Calculated properties

- amorphous InGaZnO4, O atom (bonded to 2 In and 1 Ga; 1.51 Å from the defect) at an O vacancy holding two H (charge +2; as one H on metal and a hydroxyl; the missing O was bonded to 2 In and 1 Zn; nearest metals In at 2.0 Å, In at 2.3 Å, Zn at 2.7 Å, Ga at 3.4 Å and Ga at 3.6 Å): DFT-r2SCAN (remark: not checked against measurements; a learned potential made the glass; the structure isn't a minimum in HSE06; without the cell's charged background, about 0.2 eV higher per unit of positive charge; with the core hole its sign may differ) O 1s BE shift (initial state only) vs. mean O BE of the defect-free film 0.02 eV, initial-state ΔBE(O 1s) vs. the same atom without the defect 0.66 eV